HSE06-D3(BJ)//r2SCAN+rVV10 run on model SiOCH: methylated a-SiO2, 2.8 Si-CH3 nm⁻², 1.4 OH nm⁻², inhibitor layer of 1,2,4-triazole (bound by triazole + OH* → C2H2N3* + H2O), 1.45 nm² surface unit cell (remark: r2SCAN+rVV10 missed its lab check on layers' densities and losses; another form might fill its gaps; one patch of a glass that a learned potential made; the slab may have a lower form; this layer may not form) finished: saturation coverage (until sites run out or further molecules gain over 0.6 eV less than the first) = 0.7 molecules per nm²